First-principles data

| Crystal | Symmetry | Functional | Remark | Result |
|---|---|---|---|---|
| Ba2AgAl2 | C2/c | r2SCAN | - | elastic modulus c<sub>44</sub> 6.6 GPa; elastic modulus c<sub>55</sub> 19.6 GPa; elastic modulus c<sub>66</sub> 15.4 GPa; elastic modulus c<sub>15</sub> 9.9 GPa; elastic modulus c<sub>25</sub> 9.9 GPa; elastic modulus c<sub>35</sub> -14.8 GPa |
| C8H9NO9Zn | P-1 | r²SCAN+rVV10 | - | elastic modulus c<sub>24</sub> -3.6 GPa; elastic modulus c<sub>25</sub> -0.4 GPa; elastic modulus c<sub>26</sub> 0.9 GPa; elastic modulus c<sub>34</sub> -5.5 GPa; elastic modulus c<sub>35</sub> -6.4 GPa; elastic modulus c<sub>36</sub> -0.5 GPa |
| VNb<sub>4</sub>MgO<sub>12</sub> | P1 | r²SCAN+U | - | elastic modulus c<sub>45</sub> -0.2 GPa; elastic modulus c<sub>46</sub> 0.2 GPa; elastic modulus c<sub>56</sub> -2.5 GPa |
| C12H9ClN4OS | P-1 | r²SCAN+rVV10 | - | elastic modulus c<sub>44</sub> 9.9 GPa; elastic modulus c<sub>55</sub> 4.6 GPa; elastic modulus c<sub>66</sub> 10.4 GPa; elastic modulus c<sub>14</sub> -1.7 GPa; elastic modulus c<sub>15</sub> 4.4 GPa; elastic modulus c<sub>16</sub> -7.5 GPa |
| Zr<sub>3</sub>GeAs<sub>2</sub> | Immm | r2SCAN | - | elastic modulus c<sub>44</sub> 45.0 GPa; elastic modulus c<sub>55</sub> 127 GPa; elastic modulus c<sub>66</sub> 45.0 GPa |
| BiSn<sub>2</sub>Ga | R3m | r²SCAN+rVV10 | - | elastic modulus c<sub>11</sub> 64.8 GPa; elastic modulus c<sub>12</sub> 38.4 GPa; elastic modulus c<sub>13</sub> 48.5 GPa; elastic modulus c<sub>33</sub> 81.3 GPa; elastic modulus c<sub>44</sub> 24.9 GPa; elastic modulus c<sub>14</sub> -5.9 GPa |
| PdK<sub>2</sub>Se<sub>2</sub> | Immm | r²SCAN+rVV10 | - | elastic modulus c<sub>11</sub> 94.9 GPa; elastic modulus c<sub>12</sub> 26.6 GPa; elastic modulus c<sub>13</sub> 14.2 GPa; elastic modulus c<sub>22</sub> 56.0 GPa; elastic modulus c<sub>23</sub> 16.2 GPa; elastic modulus c<sub>33</sub> 54.7 GPa |
| Y2Au3Ga | Pmm2 | r2SCAN | - | elastic modulus c<sub>44</sub> 35.0 GPa; elastic modulus c<sub>55</sub> 23.5 GPa; elastic modulus c<sub>66</sub> 31.7 GPa |
| Ca2Pt2InSn3 | Cm | r2SCAN | - | elastic modulus c<sub>11</sub> 109 GPa; elastic modulus c<sub>12</sub> 43.0 GPa; elastic modulus c<sub>13</sub> 37.5 GPa; elastic modulus c<sub>22</sub> 140 GPa; elastic modulus c<sub>23</sub> 82.9 GPa; elastic modulus c<sub>33</sub> 104 GPa |
| WSrON<sub>2</sub> | P1 | r2SCAN | - | elastic modulus c<sub>24</sub> 52.5 GPa; elastic modulus c<sub>25</sub> 0.1 GPa; elastic modulus c<sub>26</sub> 3.4 GPa; elastic modulus c<sub>34</sub> 21.0 GPa; elastic modulus c<sub>35</sub> -8.0 GPa; elastic modulus c<sub>36</sub> -2.3 GPa |
| Co<sub>2</sub>CrTi<sub>3</sub>P<sub>6</sub>O<sub>24</sub> | R3 | r²SCAN+U | - | elastic modulus c<sub>11</sub> 252 GPa; elastic modulus c<sub>12</sub> 116 GPa; elastic modulus c<sub>13</sub> 93.6 GPa; elastic modulus c<sub>33</sub> 205 GPa; elastic modulus c<sub>44</sub> 55.1 GPa; elastic modulus c<sub>14</sub> -3.6 GPa |
| InPdCa<sub>4</sub> | C2/c | r2SCAN | elastically unstable | elastic modulus c<sub>44</sub> 6.3 GPa; elastic modulus c<sub>55</sub> 9.6 GPa; elastic modulus c<sub>66</sub> 0.6 GPa; elastic modulus c<sub>15</sub> 7.2 GPa; elastic modulus c<sub>25</sub> 6.7 GPa; elastic modulus c<sub>35</sub> -2.5 GPa |
| Al<sub>15</sub>Mg<sub>2</sub>Ba<sub>2</sub> | R-3m | r2SCAN | - | elastic modulus c<sub>11</sub> 116 GPa; elastic modulus c<sub>12</sub> 36.1 GPa; elastic modulus c<sub>13</sub> 35.8 GPa; elastic modulus c<sub>33</sub> 100 GPa; elastic modulus c<sub>44</sub> 29.2 GPa; elastic modulus c<sub>14</sub> -5.0 GPa |
| C6H4CdN4S2 | P21/m | r²SCAN+rVV10 | - | elastic modulus c<sub>46</sub> 3.8 GPa |
| Y4FeAl | C2/m | r2SCAN | - | elastic modulus c<sub>44</sub> 14.1 GPa; elastic modulus c<sub>55</sub> 21.8 GPa; elastic modulus c<sub>66</sub> 15.7 GPa; elastic modulus c<sub>15</sub> -2.1 GPa; elastic modulus c<sub>25</sub> -3.2 GPa; elastic modulus c<sub>35</sub> 13.7 GPa |
| PbK<sub>2</sub>P<sub>4</sub>O<sub>12</sub> | I-4 | r2SCAN | - | elastic modulus c<sub>11</sub> 61.4 GPa; elastic modulus c<sub>12</sub> 8.7 GPa; elastic modulus c<sub>13</sub> 14.0 GPa; elastic modulus c<sub>33</sub> 62.6 GPa; elastic modulus c<sub>44</sub> 19.0 GPa; elastic modulus c<sub>66</sub> 16.8 GPa |
| C12H12N4 | P21/c | r²SCAN+rVV10 | - | elastic modulus c<sub>11</sub> 29.3 GPa; elastic modulus c<sub>12</sub> 7.5 GPa; elastic modulus c<sub>13</sub> 5.6 GPa; elastic modulus c<sub>22</sub> 18.6 GPa; elastic modulus c<sub>23</sub> 12.9 GPa; elastic modulus c<sub>33</sub> 21.4 GPa |
| ZnPbBP<sub>2</sub>O<sub>9</sub> | P-1 | r2SCAN | - | elastic modulus c<sub>44</sub> 51.3 GPa; elastic modulus c<sub>55</sub> 30.0 GPa; elastic modulus c<sub>66</sub> 25.3 GPa; elastic modulus c<sub>14</sub> -1.3 GPa; elastic modulus c<sub>15</sub> -0.3 GPa; elastic modulus c<sub>16</sub> 3.6 GPa |
| Cu<sub>2</sub>SiSeS<sub>2</sub> | Imm2 | r2SCAN | - | elastic modulus c<sub>44</sub> 50.4 GPa; elastic modulus c<sub>55</sub> 45.8 GPa; elastic modulus c<sub>66</sub> 22.7 GPa |
| MnSi2O5 | C2/c | r²SCAN+U | - | elastic modulus c<sub>44</sub> 67.1 GPa; elastic modulus c<sub>55</sub> 123 GPa; elastic modulus c<sub>66</sub> 70.5 GPa; elastic modulus c<sub>15</sub> 36.6 GPa; elastic modulus c<sub>25</sub> 13.9 GPa; elastic modulus c<sub>35</sub> -0.6 GPa |
| Zn<sub>2</sub>Sr<sub>2</sub>AsP<sub>2</sub> | C2/m | r2SCAN | - | elastic modulus c<sub>46</sub> -3.2 GPa |
| M'-type europium orthotantalate | - | r2SCAN | - | elastic modulus c<sub>46</sub> -4.7 GPa |
| vanadium pentoxide | Pbam | r2SCAN | - | elastic modulus c<sub>11</sub> 31.4 GPa; elastic modulus c<sub>12</sub> 37.4 GPa; elastic modulus c<sub>13</sub> 2.8 GPa; elastic modulus c<sub>22</sub> 111 GPa; elastic modulus c<sub>23</sub> 8.4 GPa; elastic modulus c<sub>33</sub> 174 GPa |
| Ga<sub>4</sub>Au<sub>3</sub>AgSr<sub>2</sub> | P-4m2 | r2SCAN | - | elastic modulus c<sub>11</sub> 115 GPa; elastic modulus c<sub>12</sub> 37.0 GPa; elastic modulus c<sub>13</sub> 66.6 GPa; elastic modulus c<sub>33</sub> 105 GPa; elastic modulus c<sub>44</sub> 31.4 GPa; elastic modulus c<sub>66</sub> 18.8 GPa |
| Ag2HgGeS4 | Pc | r2SCAN | - | elastic modulus c<sub>44</sub> 13.1 GPa; elastic modulus c<sub>55</sub> 14.3 GPa; elastic modulus c<sub>66</sub> 12.9 GPa; elastic modulus c<sub>15</sub> 1.0 GPa; elastic modulus c<sub>25</sub> 0.1 GPa; elastic modulus c<sub>35</sub> 0.7 GPa |
| V<sub>2</sub>Al<sub>2</sub>O<sub>7</sub> | C2/c | r²SCAN+U | - | elastic modulus c<sub>11</sub> 151 GPa; elastic modulus c<sub>12</sub> 112 GPa; elastic modulus c<sub>13</sub> 90.7 GPa; elastic modulus c<sub>22</sub> 254 GPa; elastic modulus c<sub>23</sub> 113 GPa; elastic modulus c<sub>33</sub> 268 GPa |
| C<sub>18</sub>H<sub>46</sub>Cl<sub>2</sub>N<sub>2</sub>O<sub>2</sub>Si<sub>2</sub> | P-1 | r²SCAN+rVV10 | - | elastic modulus c<sub>45</sub> -0.6 GPa; elastic modulus c<sub>46</sub> -1.2 GPa; elastic modulus c<sub>56</sub> -1.2 GPa |
| AlGaMg<sub>4</sub> | Amm2 | r2SCAN | - | elastic modulus c<sub>11</sub> 80.6 GPa; elastic modulus c<sub>12</sub> 33.2 GPa; elastic modulus c<sub>13</sub> 32.8 GPa; elastic modulus c<sub>22</sub> 89.0 GPa; elastic modulus c<sub>23</sub> 33.9 GPa; elastic modulus c<sub>33</sub> 78.2 GPa |
| SnIn<sub>2</sub>Ag<sub>2</sub>S<sub>6</sub> | C2/m | r2SCAN | - | elastic modulus c<sub>44</sub> 14.8 GPa; elastic modulus c<sub>55</sub> 13.1 GPa; elastic modulus c<sub>66</sub> 35.5 GPa; elastic modulus c<sub>15</sub> -15.6 GPa; elastic modulus c<sub>25</sub> -7.8 GPa; elastic modulus c<sub>35</sub> -25.7 GPa |
| IrSr<sub>2</sub>O<sub>5</sub> | Pnma | r2SCAN | - | elastic modulus c<sub>44</sub> 57.9 GPa; elastic modulus c<sub>55</sub> 56.6 GPa; elastic modulus c<sub>66</sub> 51.6 GPa |
| RhMgBa<sub>2</sub>O<sub>6</sub> | Fm-3m | r2SCAN | - | elastic modulus c<sub>11</sub> 217 GPa; elastic modulus c<sub>12</sub> 86.5 GPa; elastic modulus c<sub>44</sub> 88.2 GPa |
| MoTiCa<sub>2</sub>O<sub>6</sub> | P-1 | r²SCAN+U | - | elastic modulus c<sub>44</sub> 100 GPa; elastic modulus c<sub>55</sub> 84.2 GPa; elastic modulus c<sub>66</sub> 109 GPa; elastic modulus c<sub>14</sub> 3.3 GPa; elastic modulus c<sub>15</sub> 2.8 GPa; elastic modulus c<sub>16</sub> 8.5 GPa |